Computed values

Within WC, a (100)-oriented surface of Al3P2As [#44] (11.8 Å film) is found to have an ionisation energy of 5.59 eV.
Within DFT-PBEsol, the point defect V_{S}^0 in Mg2SSe [#12] (under -2.4% of biaxial strain in the (11-20) plane ({110} on the underlying cubic axes), 72-atom cell, from the pure elements) is found to have an E_f of 4.12 eV.
A (0001)-oriented surface of low quartz (silicon dioxide) (7.4 Å film) was studied in PBE0@PBE, where its electron affinity χ equals 4.05 eV. Experiment gives SiO2 (amorphous) an electron affinity of 0.9 eV (300 K, approximate).
The point defect Ga_{Se}^0 (site 2 of 3) in Ga4TeSe3 [#156] (32-atom cell, from the pure elements) was studied in PBE+D3(BJ), where its E_f equals 2.67 eV.
Within revPBE, a (100) slab of sodium iron arsenide (NaFeAs) (about 8 Å thick (on the ordered crystal's own axes), with Ga for the outermost As) is found to have a work function Φ of 3.18 eV.
Within SCAN, Fe3W [#225] is found to have a calculated band gap E_g of 0.00 eV.
A (0001) slab of ruthenium metal (Ru) (about 8 Å thick, with Ir for the outermost Ru) was studied in vdW-DF, where its near-Fermi-level density of states (DOS, window half-width ≈ 0.2 eV) equals 0.906 states/eV per atom.
A (11-20)-oriented surface of AIS (AgInS2) [#166] (7.6 Å film) was studied in HSE06@PBE, where its ionisation energy equals 7.19 eV.
A nanosheet of MgCdCl4 [#12] (2 layers) was studied in DFT-HSE06, where its ionisation energy equals 8.86 eV.
Within SCAN, a (110)-oriented surface of TiMoN [#109] (5.9 Å film) is found to have a work function Φ of 3.55 eV.
CaZn2Sb2 [#164] was studied in vdW-DF-cx, where its near-Fermi-level density of states (DOS, window half-width ≈ 0.4 eV) equals 0.039 states/eV per atom.
The point defect V_{Al}^0 (site 2 of 2) in AlB2As2P [#156] (48-atom cell, from the pure elements) was studied in DFT-PBEsol, where its E_f equals -0.59 eV.
Within DFT-PBEsol, the (110) surface of HfTiSi4 [F222] (8.5 Å film) (remark: doubtful: it includes the strain energy of another functional's geometry) is found to have an E_surf of 2.35 J/m².
Within DFT-PBE, GeSi2N4 [P21/m] is found to have a calculated band gap E_g of 3.49 eV.
The point defect Pb_{In} in wurtzite indium(III) nitride [#186] (25% Pb) was studied in PBE+D3(BJ) (remark: doubtful), where its total spin moment m_s of the cell equals 0.091 μB and its largest on-site spin moment equals 0.040 μB.
Within DFT-PBE, Cs2SnPbI6 [Pmn21] is found to have an enthalpy of mixing ΔH_mix from the Pnma end members CsPbI3 and CsSnI3 of 0.097 meV atom⁻¹.